Computed values

PBEsol gives random substitution of ruthenium by germanium in Ru (P6_3/mmc, hexagonal) (6.2 defects per 100 lattice sites) a typical spacing from one germanium atom to the closest other germanium atom of 3.61 Å, a typical interatomic distance from germanium to the closest ruthenium atom of 2.62 Å and a typical spacing from one ruthenium atom to the closest other ruthenium atom of 2.60 Å.